DFT results

At the r2SCAN+rVV10 level, orthorhombic BrClFe in Pmm2, no. 25 shows a density of 3.61 g/cm³, an energy above competing phases of 69 meV/atom and a cohesive energy of 3.43 eV/atom.

At the r²SCAN level, tetragonal Ir2MgSb2Ti in I-42d, no. 122 shows a density of 9.82 g/cm³, an energy above competing phases of 37 meV/atom, a cohesive energy of 4.97 eV/atom and a states at Fermi level of 0.48 per eV per atom.

At the PBE level, hexagonal AgBaP in P63/mmc, no. 194 shows a density of 5.78 g/cm³, an energy above competing phases of -67 meV/atom and a cohesive energy of 3.40 eV/atom.

According to r2SCAN+rVV10, cubic Pb3Sn in Pm-3m, no. 221 has a density of 10.34 g/cm³, an energy above competing phases of 55 meV/atom, a cohesive energy of 3.14 eV/atom and a states at Fermi level of 0.48 per eV per atom.

At the r2SCAN+rVV10 level, tetragonal GaPPt5 in P4/mmm, no. 123 shows a density of 17.12 g/cm³, an energy above competing phases of -13 meV/atom, a cohesive energy of 5.81 eV/atom and a states at Fermi level of 0.14 per eV per atom.

At the r²SCAN level, RhOF in Pna21 shows a density of 6.90 g/cm³, a cohesive energy of 4.21 eV/atom and a states at Fermi level of 0.091 per eV per atom.

According to r2SCAN+rVV10, tetragonal GePb2Pd2 in I4/mmm, no. 139 has a density of 11.36 g/cm³, an energy above competing phases of 115 meV/atom, a cohesive energy of 4.04 eV/atom and a states at Fermi level of 0.42 per eV per atom.

At the r²SCAN level, trigonal CF2HoSc in P3m1, no. 156 shows a density of 6.56 g/cm³ and an energy above competing phases of 54 meV/atom.